| crystal | space group | case | theory | remark | result |
|---|---|---|---|---|---|
| Pd3 Pt1 Se4 | #84 | - | RPBE | +3.46 eV and +3.86 eV on other faces | OOH adsorption energy (RPBE) 4.198 eV |
| As1 B32 N31 | #44 | - | HSE06+D3 | - | total magnetic moment per atom 0.00 Bohr magnetons per atom |
| Mo1 S2 Se2 Ta1 | #187 | (0001) slab | r2SCAN+D4 | - | surface energy γ 0.16 J/m^2 |
| MoAg40Au15 | P1 | - | r²SCAN | - | bulk modulus 114 GPa |
| Co7 Pt3 | #12 | (310) slab | r2SCAN+rVV10 | - | WF 4.88 eV |
| beta-VTeO4 | - | - | r2SCAN+U | - | bulk modulus 37 GPa |
| Ni1 Pr2 Zn1 | #11 | - | r²SCAN | - | heat of formation -0.26 eV atom⁻¹ |
| Sn2Sb2Te4Se | P-3m1 | - | HSE06+D3 | - | total magnetic moment per atom 0.00 Bohr magnetons per atom |
| gamma-Mg2SiO4 | - | - | the study of doping limits (r2SCAN, against HSE06's band edges) | - | depth of the n-type pinning level below the bottom of the conduction band 1.92 eV; VBM-referenced Fermi energy at the hole-doping limit 1.00 eV |
| LuY17Bi6O36 | P1 | - | r2SCANh | - | total magnetic moment per atom 0.00 Bohr magnetons per atom |
| 1T-CrSe2 | - | - | vdW-DF-cx | - | mean atomic volume 19.3 Å3/atom |
| InGa35N36 | P3m1 | - | r2SCANh | - | mean atomic volume 11.4 Å3/atom |
| Ir1 Ti1 Zr1 | #62 | (210) slab | r²SCAN | - | surface energy γ 2.07 J/m^2 |
| Ca2 Rh12 Sn7 | #174 | - | r²SCAN | - | mean atomic volume 18.2 Å3/atom |
| Sb1 Si11 Y20 | #38 | - | r²SCAN | - | ρ_calc 4.59 g/cm^3; energy relative to competing phases 3 meV/atom; E_coh 5.07 eV atom⁻¹; density of states at the Fermi level 0.52 per eV per atom |
| C2 Ge1 Zr3 | #194 | - | r²SCAN | - | mean atomic volume 15.4 Å3/atom |
| In1 N1 O1 Zn1 | #29 | - | HSE06 | - | heat of formation -0.70 eV atom⁻¹ |
| Be8 Cd15 O24 Zr1 | #1 | (-111) slab | r²SCAN | - | surface energy γ 0.85 J/m^2 |
| Na2 Te6 Th3 | #12 | (001) slab | r2SCAN+rVV10 | - | surface energy γ 0.32 J/m^2 |
| Co1 Nb1 Te2 | #14 | - | r2SCAN+rVV10 | - | heat of formation -0.37 eV atom⁻¹ |
| Co3 Mn4 | #148 | (13-41) slab | r²SCAN | - | surface energy γ 2.45 J/m^2 |
| Co1 N1 Ti3 | #63 | - | r²SCAN | - | mean atomic volume 12.6 Å3/atom |
| Au2 Bi4 Rb1 | #136 | (311) slab | r2SCAN+rVV10 | - | surface energy γ 0.50 J/m^2 |
| AgCd2InSe4 | I-42m | - | HSE06 | - | calculated direct band gap 1.17 eV; calculated SOC-corrected band gap 1.08 eV |